{"formula": "C₁₀H₇FN₂O₂", "sg": "No. 4", "xc": "r2SCAN+rVV10", "calculated band gap [eV]": 2.53}
{"formula": "Rb7BiO2", "sg": "Cmmm", "xc": "DFT-HSE06", "calculated band gap [eV]": 0.17}